First-principles data

According to PBE0@PBE, GaAlN2 [R3m, rhombohedral] (+1.5% axial strain along [11-20] at fixed cross-section) has a calculated E_g of 4.51 eV. At the DFT (PBE) level, Na4AgCl5 [Immm, orthorhombic] (-1.5% axial strain along [010] at fixed cross-section) shows an average nearest-neighbor distance ⟨d_NN⟩ of 2.789 Å, a shortest center-to-vertex distance in the Na coordination polyhedron of 2.789 Å and a longest Na–X distance (X = first-shell neighbor) of 2.849 Å. According to HSEsol, a sheet of titanium trifluoride (isotropic in-plane strain of +2%) (remark: doubtful: this k-mesh is coarse for a metal) has a CBM depth below vacuum of 4.13 eV. At the SCAN level, YPb3 [Pm-3m] (on the lattice of CaPb3) (remark: doubtful: the k-mesh, or the interpolation on it, may be too coarse) shows a D(E) averaged from about 0.2 eV below to about 0.2 eV above E_F of 0.483 states/eV per atom and an average Fermi velocity of 6.649 10⁵ m/s.